Computed values

| crystal | space group | case | method | work function φ [eV] |
|---|---|---|---|---|
| Y3Cu4Zn2 | C2/m | (010) surface, 8.5 Å film | LDA | 3.8 |
| LuPb2 | I4/mmm, no. 139 | (100) face, 7.7 Å thick | vdW-DF2 | 3.5 |
| Tl2RuCl2Br4 | C2/m, no. 12 | (110) face, 17.0 Å thick | PBEsol | 5.8 |
| PdNi3B2 | Fmm2, no. 42 | (110) face, 7.5 Å thick | r2SCAN | 4.9 |